Within DFT-r2SCAN, Au migration by the interstitial mechanism in zinc-blende AlAs in F-43m (path: the lowest for long-range travel, charge +1) (remark: a rival form or path lies close; not checked against measurements) is found to have a lowest principal value of the saddle's elastic dipole less the ground state's orientation average (positive if it expands the crystal) of -2.2 eV, a middle principal value of the saddle's elastic dipole less the ground state's orientation average (positive if it expands the crystal) of -1.3 eV and a highest principal value of the saddle's elastic dipole less the ground state's orientation average (positive if it expands the crystal) of -1.3 eV.